Calculated properties

formula & space group & system & theory & result \\
\hline
4H-SiC & - & lithium incorporated on the silicon sublattice (Li$_\text{Si}$), 4H, Si(k) site, q = -3 & r2SCAN & on-site IFC of Li (softest axis) 6.6 eV/Å²; middle eigenvalue of the on-site force-constant matrix of Li 7.4 eV/Å²; Li self-force constant along the stiffest principal axis 7.4 eV/Å² \\
diamond cubic Si & - & lithium in an interstitial position (Li$_\text{i}$), q = +1 & HSE06 & isotropic on-site force constant of Li 4.0 eV/Å² \\
wurtzite GaN & #186 & lithium incorporated on the gallium sublattice (Li$_\text{Ga}$), q = -2 & r2SCAN & on-site IFC of Li (softest axis) 5.5 eV/Å²; middle eigenvalue of the on-site force-constant matrix of Li 6.1 eV/Å²; Li self-force constant along the stiffest principal axis 6.1 eV/Å² \\
zinc-blende InP & #216 & lithium incorporated on the indium sublattice (Li$_\text{In}$), q = -2 & r2SCAN & isotropic on-site force constant of Li 3.7 eV/Å² \\